SrPdAuGa2 [P4/nmm] | DFT (r2SCAN) | avg. Bader charge (Sr) 1.44 e | avg. Bader charge (Pd) -0.77 e | avg. Bader charge (Au) -1.26 e | avg. Bader charge (Ga) 0.29 e
CaYAg3 [Cmcm] | DFT (r2SCAN) | avg. Bader charge (Ca) 1.30 e | avg. Bader charge (Y) 1.71 e | avg. Bader charge (Ag) -1.00 e
BaScF5 [Immm] | DFT (r2SCAN) | avg. Bader charge (Ba) 1.76 e | avg. Bader charge (Sc) 2.26 e | avg. Bader charge (F) -0.80 e
C12H19NO4 [P2_1] | r2SCAN+rVV10 | avg. Bader charge (C) 0.25 e | avg. Bader charge (H) 0.16 e | avg. Bader charge (O) -1.24 e | avg. Bader charge (N) -1.14 e
Sr4CdTl3 [I4/mmm] | DFT (r2SCAN) | avg. Bader charge (Sr) 1.29 e | avg. Bader charge (Cd) -1.09 e | avg. Bader charge (Tl) -1.36 e
Sr3Al2SbO9 [P-3m1] | DFT (r2SCAN) | avg. Bader charge (Sr) 1.62 e | avg. Bader charge (Al) 2.60 e | avg. Bader charge (Sb) 3.12 e | avg. Bader charge (O) -1.46 e
La2Te3 [Pnma] | r2SCAN+rVV10 | avg. Bader charge (La) 1.71 e | avg. Bader charge (Te) -1.14 e
UMoO4 [Cmmm] | r2SCAN+U | avg. Bader charge (U) 2.85 e | avg. Bader charge (Mo) 2.04 e | avg. Bader charge (O) -1.22 e
Y7Ag3 [P6_3mc] | DFT (r2SCAN) | avg. Bader charge (Y) 1.04 e | avg. Bader charge (Ag) -2.42 e
SrCaBi4 [Pm] | r2SCAN+rVV10 | avg. Bader charge (Sr) 1.34 e | avg. Bader charge (Ca) 1.37 e | avg. Bader charge (Bi) -0.68 e
Tl3Ca2PaSe6 [C2/m] | r2SCAN+rVV10 | avg. Bader charge (Tl) 0.57 e | avg. Bader charge (Ca) 1.49 e | avg. Bader charge (Pa) 2.15 e | avg. Bader charge (Se) -1.14 e
C10H8CoN8O2 [P-1] | r2SCAN+rVV10 | avg. Bader charge (Co) 1.45 e | avg. Bader charge (C) 0.90 e | avg. Bader charge (O) -0.63 e | avg. Bader charge (N) -1.25 e | avg. Bader charge (H) 0.10 e
La2AgIn2 [C2/m] | DFT (r2SCAN) | avg. Bader charge (La) 1.37 e | avg. Bader charge (Ag) -0.88 e | avg. Bader charge (In) -0.93 e
Co2Ni9Zn [P4/mmm] | DFT (r2SCAN) | avg. Bader charge (Co) 0.23 e | avg. Bader charge (Ni) -0.08 e | avg. Bader charge (Zn) 0.30 e
Au7P10I [P-62m] | DFT (r2SCAN) | avg. Bader charge (Au) -0.08 e | avg. Bader charge (P) 0.09 e | avg. Bader charge (I) -0.34 e
Sc6MnSn2 [P-62m] | DFT (r2SCAN) | avg. Bader charge (Sc) 1.29 e | avg. Bader charge (Mn) -3.11 e | avg. Bader charge (Sn) -2.33 e
SnGeO4 [Cmmm] | DFT (r2SCAN) | avg. Bader charge (Sn) 2.64 e | avg. Bader charge (Ge) 2.56 e | avg. Bader charge (O) -1.30 e
CaAuZn3 [Cmcm] | DFT (r2SCAN) | avg. Bader charge (Ca) 1.44 e | avg. Bader charge (Au) -1.25 e | avg. Bader charge (Zn) -0.06 e
CaBe2Ge2-type LaNi2As2 | DFT (r2SCAN) | avg. Bader charge (La) 1.56 e | avg. Bader charge (Ni) -0.13 e | avg. Bader charge (As) -0.65 e
Sc6AgTe2 [P-62m] | DFT (r2SCAN) | avg. Bader charge (Sc) 1.15 e | avg. Bader charge (Ag) -2.95 e | avg. Bader charge (Te) -1.98 e
Cs2PaU3O12 [R-3m] | DFT (r2SCAN) | avg. Bader charge (Cs) 0.93 e | avg. Bader charge (Pa) 3.01 e | avg. Bader charge (U) 2.98 e | avg. Bader charge (O) -1.15 e
Ruddlesden–Popper Sr2FeO3F | r2SCAN+U | avg. Bader charge (Sr) 1.62 e | avg. Bader charge (Fe) 1.81 e | avg. Bader charge (O) -1.39 e | avg. Bader charge (F) -0.88 e
MnTiTe4 [P2/m] | r2SCAN+rVV10 | avg. Bader charge (Mn) 0.86 e | avg. Bader charge (Ti) 1.49 e | avg. Bader charge (Te) -0.59 e
SrBiO2I [Cmcm] | DFT (r2SCAN) | avg. Bader charge (Sr) 1.61 e | avg. Bader charge (Bi) 1.79 e | avg. Bader charge (O) -1.32 e | avg. Bader charge (I) -0.77 e
La2Ni5Si4 [Fmmm] | DFT (r2SCAN) | avg. Bader charge (La) 1.51 e | avg. Bader charge (Ni) -0.62 e | avg. Bader charge (Si) 0.02 e
Y2RhCuAl4 [Amm2] | DFT (r2SCAN) | avg. Bader charge (Y) 1.61 e | avg. Bader charge (Rh) -3.76 e | avg. Bader charge (Cu) -2.53 e | avg. Bader charge (Al) 0.77 e
Au2InGa3 [P-1] | DFT (r2SCAN) | avg. Bader charge (Au) -0.95 e | avg. Bader charge (In) 0.61 e | avg. Bader charge (Ga) 0.43 e
Ba2HgAsP [Cmc2_1] | r2SCAN+rVV10 | avg. Bader charge (Ba) 1.32 e | avg. Bader charge (Hg) -0.12 e | avg. Bader charge (As) -1.32 e | avg. Bader charge (P) -1.20 e
SrCu2F8 [C2/m] | r2SCAN+rVV10 | avg. Bader charge (Sr) 1.77 e | avg. Bader charge (Cu) 1.61 e | avg. Bader charge (F) -0.62 e
Ba6Pt2Ag [R3] | DFT (r2SCAN) | avg. Bader charge (Ba) 0.89 e | avg. Bader charge (Pt) -1.94 e | avg. Bader charge (Ag) -1.44 e
Cs3TlU2Se6 [C2/m] | r2SCAN+rVV10 | avg. Bader charge (Cs) 0.78 e | avg. Bader charge (Tl) 0.51 e | avg. Bader charge (U) 1.98 e | avg. Bader charge (Se) -1.13 e
La3Rh2PtIn3 [P-62m] | DFT (r2SCAN) | avg. Bader charge (La) 1.41 e | avg. Bader charge (Rh) -1.39 e | avg. Bader charge (Pt) -1.54 e | avg. Bader charge (In) 0.02 e